Computed values

At the r2SCAN meta-GGA level, double perovskite La₂MgGeO₆ shows an electron density-of-states effective mass of 3.10 m_e, an effective electron mass mn* in the direction of lowest mass of 1.91 m_e, an effective electron mass mn* in the direction of largest mass of 2.07 m_e, an energy separation to the next conduction band at the CBM of 0.00 eV, a DOS effective mass md* for holes of 10.48 m_e and a hole effective mass in the lightest direction of 1.27 m_e.
At the r2SCAN meta-GGA level, KMnSb (P4/nmm) shows an electron density-of-states effective mass of 2.89 m_e, an effective electron mass mn* in the direction of lowest mass of 1.29 m_e, an effective electron mass mn* in the direction of largest mass of 1.37 m_e, an energy separation to the next conduction band at the CBM of 0.46 eV, a DOS effective mass md* for holes of 3.72 m_e and a hole effective mass in the lightest direction of 0.55 m_e.
According to r2SCAN meta-GGA, silver tantalate (R-3c) has an electron density-of-states effective mass of 1.81 m_e, an effective electron mass mn* in the direction of lowest mass of 0.47 m_e, an effective electron mass mn* in the direction of largest mass of 0.52 m_e, an energy separation to the next conduction band at the CBM of 2.00 eV, a DOS effective mass md* for holes of 8.05 m_e and a hole effective mass in the lightest direction of 2.33 m_e.
According to r2SCAN meta-GGA, BeGa₂O₄ (P2₁/m) has an electron density-of-states effective mass of 0.37 m_e, an effective electron mass mn* in the direction of lowest mass of 0.36 m_e, an effective electron mass mn* in the direction of largest mass of 0.41 m_e, an energy separation to the next conduction band at the CBM of 2.17 eV, a DOS effective mass md* for holes of 6.76 m_e and a hole effective mass in the lightest direction of 2.23 m_e.
At the r2SCAN+rVV10 level, double perovskite Cs₂NaBiBr₆ shows an electron density-of-states effective mass of 1.22 m_e, an effective electron mass mn* in the direction of lowest mass of 0.47 m_e, an effective electron mass mn* in the direction of largest mass of 0.47 m_e, an energy separation to the next conduction band at the CBM of 1.19 eV, a DOS effective mass md* for holes of 7.51 m_e and a hole effective mass in the lightest direction of 2.35 m_e.
At the r2SCAN+rVV10 level, InGa₂AlSb₄ (Pmn2₁) shows an electron density-of-states effective mass of 0.23 m_e, an effective electron mass mn* in the direction of lowest mass of 0.10 m_e, an effective electron mass mn* in the direction of largest mass of 1.04 m_e, an energy separation to the next conduction band at the CBM of 0.08 eV, a DOS effective mass md* for holes of 0.49 m_e and a hole effective mass in the lightest direction of 0.13 m_e.
According to r2SCAN+D4, α-ZrNI (Pmmn) has an electron density-of-states effective mass of 1.24 m_e, a minimum energy separation to the next conduction band for states near the CBM of 1.68 eV, an effective electron mass mn* in the direction of lowest mass of 0.31 m_e, an energy separation to the next conduction band at the CBM of 1.79 eV, a DOS effective mass md* for holes of 0.75 m_e and a smallest energy separation to the next band among states near the valence band maximum of 0.15 eV.
At the r2SCAN+rVV10 level, Sr₃GeS₄ (Cm) shows an electron density-of-states effective mass of 0.90 m_e, an effective electron mass mn* in the direction of lowest mass of 0.23 m_e, an effective electron mass mn* in the direction of largest mass of 5.22 m_e, an energy separation to the next conduction band at the CBM of 0.82 eV, a DOS effective mass md* for holes of 1.20 m_e and a hole effective mass in the lightest direction of 0.42 m_e.
At the r2SCAN+rVV10 level, Zn₃Se₂Br₂ (P-4m2) shows an electron density-of-states effective mass of 0.21 m_e, an effective electron mass mn* in the direction of lowest mass of 0.20 m_e, an effective electron mass mn* in the direction of largest mass of 0.24 m_e, an energy separation to the next conduction band at the CBM of 1.42 eV, a DOS effective mass md* for holes of 2.52 m_e and a hole effective mass in the lightest direction of 0.72 m_e.
At the r2SCAN meta-GGA level, lead(IV) sulfide (I4/mcm) shows an electron density-of-states effective mass of 0.48 m_e, an effective electron mass mn* in the direction of lowest mass of 0.19 m_e, an effective electron mass mn* in the direction of largest mass of 0.21 m_e, an energy separation to the next conduction band at the CBM of 1.64 eV, a DOS effective mass md* for holes of 0.21 m_e and a hole effective mass in the lightest direction of 0.16 m_e.
According to r2SCAN+rVV10, Ag2FeGaTe4 (P-4m2) has an electron density-of-states effective mass of 1.59 m_e, an effective electron mass mn* in the direction of lowest mass of 1.03 m_e, an effective electron mass mn* in the direction of largest mass of 2.45 m_e, an energy separation to the next conduction band at the CBM of 0.23 eV, a DOS effective mass md* for holes of 1.22 m_e and a hole effective mass in the lightest direction of 0.42 m_e.
According to r2SCAN+rVV10, BaPtBr₆ (F-43m) has an electron density-of-states effective mass of 0.84 m_e, an effective electron mass mn* in the direction of lowest mass of 0.42 m_e, an effective electron mass mn* in the direction of largest mass of 0.42 m_e, an energy separation to the next conduction band at the CBM of 1.47 eV, a DOS effective mass md* for holes of 5.51 m_e and a hole effective mass in the lightest direction of 1.44 m_e.
According to r2SCAN meta-GGA, YAgO2 (R-3m) has an electron density-of-states effective mass of 0.70 m_e, an effective electron mass mn* in the direction of lowest mass of 0.39 m_e, an effective electron mass mn* in the direction of largest mass of 0.98 m_e, an energy separation to the next conduction band at the CBM of 3.33 eV, a DOS effective mass md* for holes of 8.97 m_e and a hole effective mass in the lightest direction of 1.34 m_e.
According to r2SCAN meta-GGA, HgZnI4 (I-4) has an electron density-of-states effective mass of 0.43 m_e, an effective electron mass mn* in the direction of lowest mass of 0.34 m_e, an effective electron mass mn* in the direction of largest mass of 0.86 m_e, an energy separation to the next conduction band at the CBM of 1.62 eV, a DOS effective mass md* for holes of 1.65 m_e and a hole effective mass in the lightest direction of 1.10 m_e.
At the r2SCAN+rVV10 level, Cs₂HgPdI₆ (I4/mmm) shows an electron density-of-states effective mass of 1.91 m_e, an effective electron mass mn* in the direction of lowest mass of 0.18 m_e, an effective electron mass mn* in the direction of largest mass of 2.15 m_e, an energy separation to the next conduction band at the CBM of 1.95 eV, a DOS effective mass md* for holes of 3.06 m_e and a hole effective mass in the lightest direction of 0.17 m_e.
According to r2SCAN+rVV10, cubic perovskite KTO has an electron density-of-states effective mass of 1.753 m_e, an effective electron mass mn* in the direction of lowest mass of 0.45 m_e, an effective electron mass mn* in the direction of largest mass of 0.45 m_e, an energy separation to the next conduction band at the CBM of 0.00 eV, a DOS effective mass md* for holes of 7.512 m_e and a hole effective mass in the lightest direction of 1.995 m_e. As measured, it has an electron mass of 0.8 m_e (perovskite, density-of-states, Seebeck coefficient).
At the r2SCAN+D4 level, copper selenocyanate (P6₃mc) shows an electron density-of-states effective mass of 3.22 m_e, a minimum energy separation to the next conduction band for states near the CBM of 0.21 eV, an effective electron mass mn* in the direction of lowest mass of 0.44 m_e, an effective electron mass mn* in the direction of largest mass of 2.52 m_e, an energy separation to the next conduction band at the CBM of 0.49 eV and a DOS effective mass md* for holes of 1.31 m_e.
At the r2SCAN meta-GGA level, Sr2Mg(BO3)2 (C2/m) shows an electron density-of-states effective mass of 0.70 m_e, an effective electron mass mn* in the direction of lowest mass of 0.44 m_e, an effective electron mass mn* in the direction of largest mass of 0.96 m_e, an energy separation to the next conduction band at the CBM of 0.38 eV, a DOS effective mass md* for holes of 3.76 m_e and a hole effective mass in the lightest direction of 1.01 m_e.
According to r2SCAN+rVV10, NaLiBa₂Sb₂ (Pmma) has an electron density-of-states effective mass of 0.76 m_e, an effective electron mass mn* in the direction of lowest mass of 0.29 m_e, an effective electron mass mn* in the direction of largest mass of 0.57 m_e, an energy separation to the next conduction band at the CBM of 0.05 eV, a DOS effective mass md* for holes of 0.32 m_e and a hole effective mass in the lightest direction of 0.14 m_e.
At the r2SCAN+rVV10 level, AuTe2Br (Cmcm) shows an electron density-of-states effective mass of 1.00 m_e, an effective electron mass mn* in the direction of lowest mass of 0.15 m_e, an effective electron mass mn* in the direction of largest mass of 1.04 m_e, an energy separation to the next conduction band at the CBM of 0.11 eV, a DOS effective mass md* for holes of 1.88 m_e and a hole effective mass in the lightest direction of 1.01 m_e.
At the r2SCAN meta-GGA level, NaTiON (Pmmn) shows an electron density-of-states effective mass of 1.28 m_e, an effective electron mass mn* in the direction of lowest mass of 0.21 m_e, an energy separation to the next conduction band at the CBM of 1.98 eV, a DOS effective mass md* for holes of 1.69 m_e, a hole effective mass in the lightest direction of 0.27 m_e and a vertical energy spacing from the valence band edge to the next band below of 0.63 eV.
At the r2SCAN+D4 level, Bi₂CdS₄ (C2/m) shows an electron density-of-states effective mass of 0.572 m_e, an effective electron mass mn* in the direction of lowest mass of 0.188 m_e, an effective electron mass mn* in the direction of largest mass of 0.916 m_e, an energy separation to the next conduction band at the CBM of 0.33 eV, a DOS effective mass md* for holes of 2.684 m_e and a hole effective mass in the lightest direction of 0.56 m_e.
At the r2SCAN+rVV10 level, α-BiBr (C2/m) shows an electron density-of-states effective mass of 0.32 m_e, an effective electron mass mn* in the direction of lowest mass of 0.13 m_e, an effective electron mass mn* in the direction of largest mass of 1.27 m_e, an energy separation to the next conduction band at the CBM of 0.06 eV, a DOS effective mass md* for holes of 0.68 m_e and a hole effective mass in the lightest direction of 0.32 m_e.
According to r2SCAN meta-GGA, perovskite strontium germanate has an electron density-of-states effective mass of 0.18 m_e, an effective electron mass mn* in the direction of lowest mass of 0.19 m_e, an effective electron mass mn* in the direction of largest mass of 0.19 m_e, an energy separation to the next conduction band at the CBM of 5.00 eV, a DOS effective mass md* for holes of 4.75 m_e and a hole effective mass in the lightest direction of 1.72 m_e.